{"formula": "BaZnPtTe3", "sg": "Pmn21", "xc": "r²SCAN", "net spin moment [Bohr magnetons per atom]": 0.00}
{"formula": "Sc2ZrFe", "sg": "Cmcm", "xc": "GGA-PBEsol", "net spin moment [Bohr magnetons per atom]": 0.00}
{"formula": "PdTa2O7", "sg": "Pnma, #62", "xc": "r²SCAN+rVV10", "net spin moment [Bohr magnetons per atom]": 0.00}
{"formula": "Co3RhIn4", "sg": "Im-3m, #229", "xc": "r²SCAN", "net spin moment [Bohr magnetons per atom]": 0.15}
{"formula": "Ca8Co3MnGa4As4O12", "sg": "P-42m, #111", "xc": "r²SCAN", "remark": "the magnetic order is undecided", "net spin moment [Bohr magnetons per atom]": 0.06}
{"formula": "palladium monocarbide (PdC)", "sg": "Cmmm, #65", "xc": "r²SCAN+rVV10", "net spin moment [Bohr magnetons per atom]": 0.00}
{"formula": "BePN2", "sg": "C2/m", "xc": "r²SCAN", "net spin moment [Bohr magnetons per atom]": 0.00}
{"formula": "Hf2GeN4", "sg": "R-3, #148", "xc": "r²SCAN", "net spin moment [Bohr magnetons per atom]": 0.00}